compound  symmetry  system  theory  result
tetragonal Ni7SnP2 (nickel tin phosphide)  #139  -  r²SCAN  shortest Ni–P distance 2.21 Å; shortest Ni–Sn distance 2.60 Å
LaZnSn  P63/mmc  -  r²SCAN  resistivity × MFP, worst axis 23.9 ×10⁻¹⁶ Ω m²
orthorhombic Sc5Hf5Si6 (scandium hafnium silicide)  #38  -  r²SCAN  density of states at the Fermi energy including spin-orbit interaction 0.72 per eV per atom; cohesion energy calculated with SO coupling 5.64 eV atom⁻¹
orthorhombic Nb14WPd intermetallic  #65  -  r²SCAN  modulus of rigidity (G) 47.5 GPa; Young's modulus 131 GPa; Poisson's ratio (μ) 0.38; theoretical density 9.37 g cm⁻³; bulk modulus of elasticity 185 GPa; universal anisotropic index 0.59
trigonal RbBaAlF6 (rubidium barium aluminum fluoride)  #163  -  r²SCAN  shortest Al–F distance 1.81 Å; shortest Rb–F distance 2.71 Å; shortest Ba–F distance 2.73 Å
monoclinic KNp(AsO4)2  #12  -  r²SCAN  effective electron mass in the b direction 2.2 m0; electron effective mass m* along a direction tilted 18° from the reciprocal axis a* 15 m0
monoclinic CoNb2(P2O7)3  #14  -  r2SCAN+U  m_e* (DOS) 5.8 m0; N_c at 300 K 3.5e+20 cm⁻³; ΔE to next CB (same spin) 0.00 eV; ΔE from CBM to opposite-spin CBM 0.02 eV; hole density-of-states effective mass 19 m0; valence band effective density of states N_v at 300 K 2e+21 cm⁻³
BaSrFe4O8  Cmc21  -  r2SCAN+U  a-axis hole effective mass 4.0 m0; hole effective mass along the c axis 16 m0
triclinic Li6V2OF11  #1  -  r2SCAN+U  n(V 3d) per atom summed over filled states 2.9; occupied V 3d band center relative to the valence band maximum -3.15 eV; n(O 2p) per atom summed over filled states 4.8; occupied O 2p band center relative to the valence band maximum -3.95 eV; n(F 2p) per atom summed over filled states 5.7; occupied F 2p band center relative to the valence band maximum -4.50 eV
trigonal InTiSbO6  #163  -  r²SCAN  bulk modulus of elasticity 170 GPa
tetragonal Sr2Ir4SnSb3 (strontium iridium tin antimonide)  #115  recoil-free γ-ray resonance absorption by antimony-121  r²SCAN  mean IS (vs. InSb) 2.21 mm/s
monoclinic Ca6PoSe5  #12  -  r2SCAN+rVV10  zz component of the Po electric-field-gradient tensor in its principal axis system -1.01 ×10²¹ V/m²; asymmetry parameter η of the Po EFG tensor 0.05
Ca3ScNi8  R3m  -  r²SCAN  formation energy per atom -0.19 eV atom⁻¹
triclinic CsK2V3F12 (cesium potassium vanadium fluoride)  #2  -  r2SCAN+U  m_e* (13° from [01−1]) 45 m0
orthorhombic Gd2Ir2Cu intermetallic  #71  -  r²SCAN  mean Bader atomic volume of gadolinium 17.1 Å³; mean Bader atomic volume of iridium 24.4 Å³; mean Bader atomic volume of copper 15.7 Å³
tetragonal MgPd7Si2 (magnesium palladium silicide)  #139  -  r²SCAN  mean Bader atomic volume of magnesium 5.5 Å³; mean Bader atomic volume of palladium 18.1 Å³; mean Bader atomic volume of silicon 10.0 Å³
orthorhombic Au3GaAl intermetallic  #59  -  r²SCAN  volume per atom 17.9 Å^3/atom
triclinic Fe2V3P6O24Te  #1  -  r2SCAN+U  theoretical density 3.60 g cm⁻³
trigonal RbMgPuBr6 (rubidium magnesium plutonium bromide)  #163  -  r2SCAN+rVV10  volume per atom 36.2 Å^3/atom
tetragonal Ni5Zn2Sb (nickel zinc antimonide)  #139  -  r²SCAN  perceptual lightness L* 80; colour parameter a* 0.00; b* value 14; colour coordinate C* (CIELAB) 14
Ac2InSbO7  Imma  -  HSE06  calculated band gap 3.41 eV
SrPbHg2F8  I-4m2  -  r²SCAN  n(F 2p) per atom summed over filled states 5.7; occupied F 2p band center relative to the valence band maximum -2.78 eV
rhombohedral KAg2RhCl6 (potassium silver rhodium chloride)  #148  -  HSE06  calculated min. direct gap 3.18 eV; calculated fundamental gap including spin–orbit effects 3.13 eV
monoclinic GaSnF4 (gallium tin fluoride)  #12  -  r²SCAN  b-axis hole mass m_h,b 1.6 m0; hole effective mass at 23° from the normal to the ab plane 6.6 m0